Relaxed structures from a DFT study of an O vacancy near the interface of Al2O3/SiO2 on Si(001)

They can include metastable forms and reference structures, such as a clean host or a free molecule. Learned potentials proposed many of the starting structures, and made any amorphous part.

A periodic cell (Al42H4O119Si118), relaxed in r2SCAN:
283
Lattice="10.8885 0 0 0 10.8885 0 -0.3053 0.1939 35.7492" pbc="T T T"
Si 7.084 7.102 0.164
Si 1.098 6.605 0.297
Si 6.694 1.158 0.406
Si 9.26 9.375 0.409
Si 9.878 4.304 0.492
Si 4.345 9.994 0.476
Si 2.009 1.832 0.63
Si 3.627 3.571 0.566
Si 5.47 8.205 1.535
Si 2.718 5.461 1.62
Si 8.202 5.527 1.602
Si 5.495 2.734 1.709
Si 0.021 8.222 1.651
Si 8.18 0.014 1.792
Si 0.162 2.759 1.765
Si 2.893 0.148 1.972
Si 4.125 6.842 2.937
Si 9.61 1.398 3.046
Si 6.861 4.158 2.991
Si 9.556 6.858 3.047
Si 1.405 9.569 3.046
Si 1.431 4.168 3.143
Si 6.795 9.519 3.072
Si 4.264 1.46 3.276
Si 0.053 0.038 4.423
Si 8.23 2.783 4.37
Si 0.016 5.499 4.444
Si 5.487 5.507 4.358
Si 2.781 8.185 4.369
Si 8.199 8.203 4.419
Si 2.813 2.826 4.502
Si 5.542 10.882 4.526
Si 1.418 1.412 5.781
Si 6.919 1.407 5.788
Si 9.561 4.117 5.794
Si 4.168 4.181 5.817
Si 1.418 6.85 5.766
Si 6.839 6.842 5.766
Si 4.118 9.535 5.802
Si 9.571 9.571 5.777
Si 2.763 0.038 7.136
Si 5.528 2.766 7.12
Si 8.197 5.49 7.135
Si 0.055 8.209 7.119
Si 8.245 0.048 7.163
Si 0.056 2.761 7.153
Si 2.772 5.51 7.159
Si 5.492 8.186 7.159
Si 4.15 1.405 8.47
Si 9.603 1.389 8.524
Si 1.418 4.134 8.522
Si 6.844 4.136 8.498
Si 9.584 6.848 8.488
Si 4.116 6.854 8.533
Si 1.411 9.556 8.49
Si 6.867 9.562 8.51
Si 8.227 2.788 9.819
Si 5.461 10.904 9.845
Si 2.818 2.771 9.853
Si 0.052 5.514 9.88
Si 5.46 5.47 9.869
Si 2.751 8.214 9.884
Si 8.246 8.203 9.876
Si 0.067 10.885 9.865
Si 6.835 1.425 11.112
Si 1.476 1.35 11.154
Si 9.568 4.136 11.203
Si 6.836 6.834 11.189
Si 4.111 4.152 11.29
Si 1.402 6.879 11.289
Si 4.106 9.546 11.257
Si 9.642 9.517 11.277
Si 8.219 0.092 12.417
Si 0.132 2.745 12.423
Si 5.526 2.746 12.545
Si 8.162 5.482 12.562
Si 5.478 8.154 12.581
Si 2.744 10.903 12.627
Si 2.727 5.526 12.687
Si 0.091 8.177 12.779
Si 9.62 1.435 13.713
Si 6.871 9.637 13.746
Si 4.134 1.419 13.882
Si 1.291 4.09 13.944
Si 6.871 4.071 13.958
Si 9.501 6.725 14.036
Si 4.164 6.839 14.094
Si 1.472 9.618 14.196
Si 8.662 3.052 15.095
Si 8.375 8.509 15.094
Si 5.422 10.822 15.126
Si 2.923 2.952 15.172
Si 10.336 4.851 15.237
Si 10.567 10.818 15.237
Si 5.249 5.105 15.312
O 9.596 9.524 15.417
Si 3.219 8.543 15.457
O 4.027 4.069 15.611
O 4.403 9.64 15.619
H 6.069 0.533 16.322
O 8.273 2.2 16.468
O 2.33 2.356 16.575
H 10.731 5.157 16.642
O 7.667 8.343 16.573
O 10.443 0.658 16.707
O 5.814 5.392 16.807
O 2.975 8.162 17.056
Si 9.182 1.327 17.504
Si 8.062 7.832 18.029
O 7.88 6.246 18.066
Si 2.574 2.38 18.162
O 3.879 10.411 18.247
Si 6.493 5.423 18.255
O 8.321 0.279 18.368
O 4.149 2.022 18.54
O 9.812 2.439 18.498
Si 3.279 8.919 18.453
O 9.562 8.091 18.582
O 2.28 3.834 18.839
O 1.629 1.284 18.877
O 6.901 4.006 18.922
O 7.062 8.648 19.144
O 1.842 9.08 19.216
Si 4.348 0.622 19.322
O 5.639 6.156 19.369
O 4.188 8.291 19.593
Al 7.599 10.358 19.705
O 5.852 0.247 19.912
Si 9.915 2.709 20.06
Al 5.729 7.711 20.055
Si 9.672 8.018 20.21
O 0.058 3.911 20.279
Si 1.673 4.043 20.333
Si 7.029 3.79 20.519
Al 1.528 1.045 20.576
O 9.148 9.533 20.611
O 8.486 3.061 20.717
O 3.502 0.726 20.753
O 10.523 1.33 20.815
O 8.937 6.769 20.825
O 0.253 7.915 20.828
Si 1.541 8.827 20.754
O 2.065 5.454 20.914
O 5.862 2.812 21.015
O 2.126 2.685 21.238
O 7.806 0.45 21.343
Al 6.257 1.196 21.441
O 1.382 10.311 21.487
O 7.126 5.053 21.559
Al 9.504 10.947 21.646
O 6.081 7.891 21.759
O 2.482 8.193 21.93
Al 8.774 5.611 22.1
Al 2.791 6.43 22.109
Al 3.56 1.939 22.226
O 4.405 5.867 22.388
O 5.168 1.179 22.817
O 9.802 4.484 22.846
Al 6.189 6.01 22.904
Al 2.349 9.914 23.068
Al 5.578 8.631 23.231
O 10.119 10.778 23.216
O 2.636 0.815 23.399
O 4.064 9.542 23.449
O 3.327 3.185 23.523
O 8.047 6.49 23.461
O 2.318 5.873 23.739
O 5.761 4.58 23.914
Al 3.932 4.824 23.85
O 6.384 9.976 24.129
O 0.526 2.434 24.215
O 5.757 7.247 24.248
Al 4.896 10.984 24.162
Al 10.109 3.694 24.314
Al 10.267 1.081 24.432
O -0.123 7.56 24.41
Al 2.226 2.193 24.523
Al 9.018 7.292 24.652
O 1.706 9.418 24.661
O 8.991 2.227 24.764
Al 1.041 6.297 24.828
O 8.848 9.008 25.007
O -0.003 4.929 25.333
Al -0.116 9.247 25.261
Al 5.854 4.216 25.616
Al 7.325 9.62 25.587
O 4.047 4.726 25.663
O 7.628 3.95 25.778
Al 3.147 9.368 25.757
O 4.172 10.915 25.774
O -0.118 11.01 25.75
Al 7.625 2.167 25.998
O 5.738 2.346 25.956
Al 5.406 7.146 25.964
O 3.779 7.75 25.953
O 2.665 2.168 26.233
O 7.615 0.273 26.343
O 8.913 6.753 26.347
O 1.476 6.549 26.534
O 6.302 5.757 26.643
O 6.349 8.526 26.645
Al 8.053 5.287 26.802
Al 4.318 1.704 26.869
Al 0.235 5.297 27.146
O -0.177 9.009 27.082
Al 3.303 4.664 27.239
O 2.546 9.17 27.421
O 9.5 4.485 27.498
Al 0.082 10.965 27.501
O 1.6 4.198 27.572
Al 2.612 7.396 27.624
O -0.109 2.037 27.689
Al 9.61 7.792 27.748
O 8.037 2.192 27.779
Al 1.616 2.398 27.899
O 1.712 0.567 28.046
O 4.122 3.287 28.03
O 3.887 6.147 28.008
Al 7.982 0.46 28.069
Al 9.473 2.973 28.336
O 4.352 0.682 28.456
O 10.559 6.453 28.469
Al 6.494 8.285 28.456
O 8.198 8.426 28.512
Al 2.983 10.408 28.529
O 9.567 10.81 28.643
O 4.889 8.93 28.948
O 6.761 11.026 29.164
O 6.057 6.821 29.543
O 2.334 7.218 29.487
O 2.179 2.745 29.735
Si 5.444 0.747 29.816
Al 3.953 3.282 29.817
O 8.24 5.645 29.799
Al 4.162 6.642 29.767
Al 9.983 5.4 29.881
O 9.59 3.566 29.955
O 2.914 9.831 30.186
O 5.222 2.232 30.348
Si 9.838 10.771 30.307
O 0.826 4.915 30.452
O 4.046 4.981 30.541
Si 4.424 9.194 30.515
O 0.52 10.931 30.451
Si 7.15 6.355 30.701
O 8.935 1.05 30.85
Al 1.307 6.815 30.905
O 9.461 9.355 30.913
Si 1.347 3.449 31.039
O 10.343 6.843 31.023
O 5.15 10.548 31.007
O 4.374 7.787 31.213
Al 9.44 2.587 31.442
Al 1.7 10.17 31.418
O 7.81 7.583 31.543
Si 9.352 7.977 31.695
O 0.247 2.636 31.827
O 6.509 5.516 31.922
O 2.647 3.601 32.044
O 1.243 8.518 31.993
Si 3.354 5.06 32.117
O 2.288 6.207 32.189
O 2.475 0.223 32.614
O 8.277 3.021 32.606
O 9.875 8.094 33.227
O 4.416 5.22 33.286
Si 5.994 5.498 33.465
Si 0.552 8.451 33.515
O 0.654 9.971 34.04
Si 7.791 3.144 34.103
Si 2.005 10.9 34.123
O 6.623 4.254 34.247
O 6.247 6.777 34.437
O 1.209 7.445 34.587
O 7.16 1.815 34.791
O 1.592 1.385 34.858
H 3.615 3.937 34.881
O 3.09 9.972 34.913
O 9.056 3.636 34.978
H 9.456 10.315 34.992
O 7.879 8.455 35.587
O 5.234 0.288 35.692
O -0.29 5.635 35.655

A periodic cell (Al84H8O237Si236, charge +2), relaxed in HSE06:
565
Lattice="10.8885 10.8885 0 -10.8885 10.8885 0 -0.3053 0.1939 35.7492" pbc="T T T"
O 5.457 10.952 0
Si -3.813 7.082 0.063
O -5.408 11.05 0.095
Si 1.011 6.582 0.296
Si 6.969 7.006 0.424
Si 9.12 9.27 0.394
Si -1.642 9.36 0.372
Si -1.085 15.295 0.361
Si 1.113 17.55 0.364
Si -1.054 4.25 0.526
Si -6.636 9.987 0.497
Si 6.571 12.046 0.486
Si 4.294 9.957 0.574
Si 2.004 12.694 0.574
Si 3.597 14.476 0.551
Si 3.53 3.59 0.652
Si -8.958 12.722 0.679
Si -4.457 11.997 0.976
Si -5.461 8.174 1.468
Si -2.75 5.506 1.571
Si 0.081 13.642 1.59
Si 2.691 16.343 1.646
Si 2.635 5.489 1.678
Si -0.032 8.214 1.668
Si 5.405 8.212 1.694
Si -2.694 16.373 1.726
Si -0.055 19.12 1.68
Si 0.11 2.746 1.843
Si -2.653 10.884 1.829
Si 8.116 10.869 1.783
Si 5.399 13.617 1.781
Si -5.556 13.746 1.94
Si -8.086 11.02 2.002
Si 2.825 11.048 2.007
Si -6.791 6.841 2.937
Si -4.085 4.161 2.997
Si -1.403 6.843 3.034
Si 4.048 6.836 3.022
Si -4.171 9.5 3.045
Si -1.278 12.338 3.043
Si -1.346 1.36 3.064
Si 6.76 9.537 3.146
Si -9.569 9.566 3.086
Si 1.35 9.568 3.065
Si 1.332 15.033 3.076
Si -4.045 15.064 3.132
Si -1.353 17.746 3.115
Si 1.368 4.173 3.194
Si 4.177 12.348 3.333
Si -6.754 12.301 3.384
Si -2.715 2.775 4.375
Si -5.444 5.512 4.37
Si 5.43 5.527 4.445
Si -8.151 8.178 4.369
Si -2.736 8.204 4.415
Si 2.711 8.195 4.422
Si 0.013 10.941 4.434
Si -2.68 13.645 4.431
Si -0.056 5.509 4.469
Si -10.899 10.928 4.466
Si 2.709 13.724 4.5
Si -0.011 16.363 4.463
Si -2.729 19.093 4.471
Si 2.725 2.842 4.578
Si -5.388 10.855 4.553
Si 5.486 10.896 4.571
Si -1.386 4.11 5.803
Si -4.1 6.849 5.772
Si 1.349 6.85 5.794
Si -6.821 9.515 5.821
Si 4.069 9.539 5.836
Si -1.371 9.582 5.774
Si -9.542 12.296 5.83
Si -4.008 12.267 5.815
Si 1.366 12.305 5.808
Si 6.868 12.306 5.812
Si -1.356 15.004 5.83
Si 4.096 15.074 5.804
Si -4.091 17.748 5.822
Si 1.389 17.721 5.774
Si -1.362 20.456 5.82
Si -6.768 15.061 5.869
Si -2.738 5.495 7.143
Si -0.002 8.219 7.134
Si -5.397 13.639 7.145
Si 5.466 13.666 7.121
Si 0.024 19.085 7.132
Si -0.005 2.771 7.186
Si 2.715 5.514 7.187
Si -5.44 8.18 7.181
Si 5.443 8.2 7.201
Si -8.167 10.922 7.154
Si -2.686 10.919 7.192
Si 2.717 10.934 7.16
Si 8.194 10.942 7.188
Si 0.015 13.645 7.19
Si -2.728 16.376 7.164
Si 2.735 16.397 7.18
Si -1.335 1.389 8.546
Si -4.099 4.142 8.498
Si 1.37 4.135 8.544
Si -1.351 6.85 8.497
Si -9.513 9.546 8.501
Si -4.063 9.55 8.531
Si 1.365 9.558 8.501
Si 6.825 9.572 8.537
Si -6.777 12.283 8.486
Si -1.327 12.269 8.545
Si 4.11 12.301 8.482
Si -4.081 15.016 8.514
Si 1.385 15.02 8.542
Si -1.335 17.734 8.504
Si -6.81 6.849 8.552
Si 4.07 6.854 8.553
Si -2.711 2.795 9.827
Si -2.698 13.672 9.836
Si -5.465 5.47 9.886
Si 0.011 5.522 9.894
Si -8.171 8.212 9.9
Si -2.682 8.195 9.896
Si 2.709 8.217 9.898
Si -10.858 10.882 9.871
Si -5.463 10.898 9.86
Si 0.029 10.881 9.883
Si 5.422 10.916 9.863
Si -8.107 13.659 9.863
Si 2.786 13.659 9.874
Si -5.467 16.355 9.878
Si 0.023 16.403 9.896
Si -2.677 19.092 9.886
Si -4.089 12.308 11.121
Si 6.797 12.321 11.128
Si -1.361 4.141 11.207
Si -4.089 6.828 11.201
Si -9.446 12.236 11.153
Si 1.444 12.234 11.16
Si -1.351 15.025 11.208
Si -4.086 17.721 11.188
Si 1.369 6.878 11.296
Si -6.813 9.544 11.268
Si -1.279 9.508 11.289
Si 4.073 9.55 11.262
Si -6.81 15.038 11.298
Si 4.081 15.04 11.306
Si 1.376 17.763 11.298
Si -1.278 20.403 11.281
Si 0.104 2.751 12.417
Si -2.703 10.976 12.423
Si 8.187 10.98 12.42
Si 0.107 13.637 12.421
Si -5.391 13.632 12.547
Si -2.758 5.482 12.572
Si -5.443 8.149 12.59
Si 5.449 8.154 12.58
Si -8.176 10.908 12.625
Si 2.713 10.902 12.632
Si 5.499 13.641 12.564
Si -2.755 16.376 12.558
Si 2.702 5.531 12.695
Si 2.705 16.419 12.703
Si 0.07 8.175 12.786
Si 0.067 19.066 12.775
Si -1.294 1.441 13.7
Si -4.05 9.63 13.747
Si 6.842 9.63 13.747
Si -1.293 12.325 13.7
Si 1.271 4.09 13.939
Si -6.784 12.308 13.876
Si 4.103 12.306 13.877
Si -4.032 14.955 13.943
Si 1.268 14.978 13.94
Si -4.033 4.072 13.972
Si -1.406 6.724 14.024
Si -1.408 17.619 14.019
Si -6.741 6.833 14.109
Si 4.148 6.836 14.096
Si -9.443 9.615 14.177
Si 1.453 9.608 14.194
Si -2.234 3.051 15.091
Si -2.527 8.509 15.081
Si -5.5 10.82 15.117
Si 5.394 10.823 15.114
Si -2.237 13.943 15.079
Si -2.525 19.4 15.091
Si -0.569 4.855 15.223
Si -0.336 10.819 15.216
Si 10.554 10.825 15.215
Si -7.978 13.848 15.175
Si 2.901 13.841 15.172
Si -0.573 15.747 15.216
Si -5.641 15.991 15.308
Si 5.237 15.989 15.342
Si -7.702 8.544 15.446
O -1.298 9.521 15.354
O -1.302 20.42 15.368
Si 3.203 8.537 15.465
O -6.526 9.645 15.602
O 4.374 9.645 15.603
O -6.873 14.969 15.586
O 4.003 14.963 15.581
H -4.852 11.428 16.303
H 6.047 11.433 16.298
O -2.611 13.104 16.457
O 8.287 13.095 16.468
H -0.174 5.172 16.622
O 7.705 8.339 16.583
O -3.196 8.355 16.57
O -8.552 13.264 16.585
O 2.326 13.259 16.582
H -0.186 16.062 16.618
O -0.444 0.658 16.683
O -0.465 11.534 16.684
O -5.05 16.251 16.794
O -5.108 5.333 16.853
O -7.958 8.161 17.035
O 2.98 8.152 17.061
Si -1.712 12.217 17.488
Si 9.193 12.212 17.497
O -3.012 6.238 18.012
Si -2.813 7.817 18.017
Si -2.793 18.708 18.036
O -2.989 17.126 18.051
O -7.023 10.38 18.244
O 3.892 10.386 18.246
Si -8.294 13.263 18.169
Si 2.606 13.261 18.162
Si -4.371 16.296 18.242
Si -4.37 5.396 18.274
O 8.343 11.145 18.342
O -2.582 11.169 18.335
Si -7.614 8.885 18.439
O -1.073 2.422 18.506
Si 3.3 8.896 18.463
O -6.725 12.878 18.529
O 4.182 12.884 18.501
O -1.061 13.313 18.483
O -1.314 8.042 18.584
O -1.298 18.965 18.6
O 2.329 3.824 18.861
O -9.242 12.17 18.876
O 1.663 12.168 18.877
O 2.347 14.707 18.865
O -3.958 14.888 18.92
O -3.891 4.01 18.952
O -3.812 8.627 19.127
O 7.099 8.635 19.148
O -9.025 9.04 19.241
O 1.872 9.047 19.238
O 5.658 6.144 19.345
Si -6.545 11.478 19.309
Si 4.376 11.494 19.298
O -5.188 6.113 19.421
O -6.673 8.226 19.526
O 4.225 8.278 19.593
Al -3.292 10.346 19.667
Al 7.636 10.347 19.688
O -5.045 11.103 19.894
O 5.882 11.133 19.88
Al 5.764 7.689 20.044
Si -0.93 13.588 20.04
Si -0.933 2.693 20.062
Al -5.139 7.693 20.051
Si -1.212 8.008 20.211
Si -1.187 18.895 20.227
O 0.1 3.892 20.275
O 0.116 14.776 20.264
Si 1.712 4.019 20.35
Si 1.728 14.904 20.352
Si -3.82 14.664 20.514
Si -3.788 3.803 20.552
O -1.743 9.528 20.564
O 9.192 9.525 20.632
Al -9.336 11.902 20.57
Al 1.567 11.912 20.57
O -7.386 11.583 20.742
O 3.542 11.615 20.73
O -2.347 13.967 20.705
O -0.326 1.309 20.802
O -2.334 3.069 20.763
O 0.252 7.937 20.846
Si 1.56 8.811 20.773
O -0.333 12.2 20.785
O -1.928 17.646 20.827
Si 1.573 19.664 20.776
O -1.929 6.768 20.862
O 0.279 18.766 20.852
O 2.107 5.416 20.959
O -4.979 13.68 21.003
O 5.92 13.715 21.005
O 2.148 16.292 20.963
O 2.15 2.655 21.244
O -3.076 11.341 21.281
O 7.832 11.335 21.294
O 2.156 13.539 21.257
Al -4.631 12.057 21.41
Al 6.291 12.09 21.392
O -9.489 10.266 21.503
O 1.45 10.297 21.507
O -3.692 5.033 21.632
Al -1.39 10.942 21.584
O -3.737 15.921 21.56
O 6.138 7.845 21.745
O -4.81 7.919 21.746
Al 9.521 10.964 21.651
O 2.538 19.036 21.935
O 2.484 8.157 21.953
Al -2.044 5.616 22.15
Al 2.82 6.402 22.149
Al -2.085 16.47 22.083
Al -7.32 12.8 22.224
Al 3.609 12.81 22.205
Al 2.869 17.268 22.16
O 4.441 5.873 22.438
O 4.489 16.717 22.484
O -5.721 12.029 22.786
O 5.212 12.074 22.77
O -1.041 15.369 22.841
O -0.961 4.555 22.919
Al -4.654 16.903 22.914
Al -4.611 5.978 23.002
Al 2.429 9.85 23.071
Al -8.512 9.907 23.059
Al -5.294 8.622 23.224
Al 5.677 8.644 23.192
O -0.805 10.755 23.152
O 10.048 10.909 23.255
O 4.148 9.504 23.383
O 2.749 11.649 23.42
O -8.244 11.689 23.392
O -2.779 6.448 23.537
O -6.818 9.514 23.522
O -7.525 14.047 23.525
O 3.394 14.04 23.523
O -2.798 17.344 23.453
O 2.37 5.843 23.787
O 2.374 16.705 23.778
Al 3.985 4.795 23.871
O -5.074 15.478 23.939
Al 4.024 15.656 23.916
O 6.446 10.046 24.041
O 5.878 15.467 24.049
O -4.462 9.984 24.064
Al 4.887 10.979 24.084
O 0.573 13.279 24.116
Al -5.946 10.983 24.17
O 0.56 2.45 24.297
O -5.054 7.278 24.285
O 5.867 7.305 24.257
Al -0.606 11.951 24.346
Al -0.727 14.531 24.274
Al -0.687 3.757 24.386
O -0.072 18.399 24.386
Al -0.636 1.138 24.526
O -0.055 7.495 24.527
Al 2.263 13.047 24.483
Al -8.628 13.059 24.526
O -9.189 9.412 24.629
Al -1.815 18.155 24.616
O 1.831 9.329 24.682
Al -1.812 7.183 24.777
O -1.848 13.107 24.764
Al 1.059 17.117 24.821
O -1.844 2.381 24.884
Al 1.146 6.272 24.922
O -1.962 19.883 24.933
O -1.978 8.922 24.994
Al -0.046 9.208 25.22
Al -0.078 20.101 25.238
O 0.023 15.736 25.335
Al 7.462 9.766 25.439
O 0.037 4.966 25.466
Al -3.503 9.58 25.49
O 0.013 10.977 25.597
Al -5.014 15.049 25.625
O 4.085 4.628 25.675
Al -7.726 9.337 25.692
O 4.248 10.899 25.74
O 4.105 15.569 25.716
Al 3.235 9.339 25.832
O -6.705 10.878 25.765
O -11.006 10.982 25.796
Al 5.947 15.196 25.775
O -5.126 13.112 25.887
O -3.288 14.716 25.884
Al -5.451 7.205 25.998
Al 5.629 7.252 25.985
O -7.112 7.712 25.95
Al -3.23 12.933 26.037
O 5.825 13.272 26.029
O 3.981 7.77 26.103
Al 7.686 13.175 26.102
O -3.196 4.065 26.194
O -8.225 12.98 26.241
O 2.716 13.034 26.19
O -3.131 11.08 26.256
O 7.791 11.262 26.281
O -1.894 17.575 26.3
O -1.985 6.78 26.516
O 1.447 17.385 26.531
O 1.69 6.48 26.609
O -4.608 8.669 26.6
O 6.547 8.721 26.582
O -4.497 16.674 26.59
Al -2.799 16.127 26.739
O -4.604 5.863 26.76
Al -6.552 12.54 26.816
Al 4.365 12.553 26.808
O -0.097 9.104 27.046
O -0.158 19.788 27.048
Al 0.23 16.099 27.128
Al 3.363 4.608 27.253
Al 0.379 5.323 27.25
Al -2.862 5.428 27.284
O -8.405 9.133 27.34
Al 0.162 11.024 27.339
Al 3.333 15.504 27.261
O -0.024 12.94 27.391
O 2.647 9.12 27.509
Al -10.742 10.791 27.531
O -1.432 15.304 27.536
O 1.674 4.113 27.597
O 1.633 15.068 27.582
Al 2.608 18.255 27.553
Al 2.847 7.329 27.712
Al -1.228 7.949 27.736
Al -1.226 18.551 27.733
O -1.172 4.526 27.84
O -2.786 12.815 27.823
Al 1.668 13.287 27.817
O -0.117 1.954 27.927
Al 1.633 2.301 27.903
O 8.05 13.091 27.912
Al -2.735 10.972 28.011
Al 8.113 11.385 28.02
O 1.74 11.474 28.01
O -6.663 14.101 27.964
O 4.123 14.083 28.034
O 3.857 17.007 28
O 4.037 6 28.1
O -9.144 11.36 28.063
O -2.653 8.955 28.199
Al -1.356 13.701 28.218
Al -4.449 8.785 28.395
Al 6.734 8.804 28.357
O 4.382 11.39 28.407
O -6.527 11.554 28.421
Al -1.401 2.937 28.547
O -0.231 6.633 28.478
Al -7.832 10.289 28.49
O -0.323 17.202 28.488
Al 2.89 10.396 28.618
O 9.551 10.544 28.567
O -2.641 18.979 28.618
O -1.06 10.967 28.671
O 6.761 10.67 28.836
O -6.234 9.039 28.865
O -4.181 10.717 28.965
O 5.169 8.44 29.054
O -2.739 5.86 29.253
O -4.818 7.171 29.377
O 2.467 7.093 29.525
O 2.354 18.131 29.481
Al -0.942 5.349 29.661
Al -6.728 6.678 29.688
Si 5.506 11.439 29.673
Si -5.396 11.536 29.696
O -8.585 13.489 29.716
O 2.217 13.593 29.71
Al -6.821 14.025 29.717
Al 4.019 14.07 29.821
O -0.963 14.15 29.837
Al 4.378 6.413 29.869
Al -0.748 16.161 29.934
O -1.623 3.7 30.131
O 3.132 9.682 30.196
O -8.012 9.892 30.232
Si 9.727 10.647 30.238
O 5.332 12.934 30.199
O -5.479 13.031 30.229
O -4.788 16.888 30.16
O 0.826 4.737 30.271
Si -0.71 10.666 30.267
Si -3.706 6.553 30.391
O -10.494 10.706 30.438
O 8.866 11.973 30.441
O 4.183 15.856 30.433
Si 4.608 8.96 30.516
O -0.968 9.095 30.48
Si -6.536 9.209 30.502
O 0.848 10.871 30.483
O -2.357 16.055 30.527
O 3.935 4.731 30.574
O 0.907 15.791 30.556
Al 1.338 6.589 30.795
Si 1.355 3.295 30.925
O 5.394 10.342 30.871
O -5.679 10.504 30.941
Al 1.393 17.746 30.947
O -0.441 17.861 30.941
O -0.547 6.587 31.018
Si 1.441 14.294 31.034
O -1.654 11.628 31.083
Si -3.559 16.865 31.122
O -1.718 20.289 31.06
O -2.934 7.732 31.18
O -6.488 7.786 31.156
O 4.45 7.633 31.323
Al -1.518 2.477 31.388
Al -9.236 10.18 31.441
Al -1.246 13.286 31.378
O 0.201 2.407 31.52
Si -1.374 7.918 31.485
Al 1.929 9.979 31.466
O -4.205 5.677 31.66
O -3.025 18.266 31.725
Si -1.521 18.831 31.718
O 0.39 13.524 31.932
O 2.845 14.442 31.919
O 1.307 8.384 31.979
Si 3.513 15.927 32.007
O 2.458 3.455 32.136
Si 3.251 4.854 32.098
O 1.339 19.407 32.083
O 2.237 6.041 32.172
O 2.443 17.062 32.156
O -2.542 13.742 32.44
O -8.536 11.195 32.618
O 2.684 10.904 32.686
O -3.825 16.081 32.694
O -2.498 2.5 32.751
O -1.021 8.151 33.044
O 4.645 16.036 33.114
O 4.424 5.016 33.182
Si -4.693 5.555 33.233
O -0.943 18.941 33.235
Si 0.546 8.396 33.447
Si -3.036 14.721 33.532
Si 0.592 19.345 33.568
O -3.933 4.352 33.926
Si -5.067 16.054 33.881
O 0.679 9.915 33.973
Si -3.041 3.031 34.124
Si 2.065 10.777 34.148
Si -8.954 10.961 34.132
O 0.625 20.867 34.102
O -4.542 6.792 34.287
O -4.446 14.618 34.387
O 1.09 7.382 34.568
O -1.918 15.07 34.607
O 1.262 18.369 34.658
O 1.662 12.182 34.83
O -7.795 10.076 34.871
H 9.287 10.143 34.925
O -9.376 12.312 34.898
O 6.946 12.822 34.885
H 3.663 14.92 34.891
O -4.919 17.277 34.885
O 3.033 9.823 35.046
H -1.437 10.324 34.974
H -7.227 14.844 35.003
O -1.805 3.482 35.056
O 7.736 8.307 35.632
O -3.033 8.467 35.558
O -0.356 5.592 35.681
O -0.302 16.621 35.72
